Within HSE06, CoMn3O8 [R-3m] is found to have a theoretical Eg (direct) of 2.76 eV.
Li5FeF8 [Cmmm, No. 65] was studied in HSE06, where its theoretical Eg (direct) equals 5.15 eV.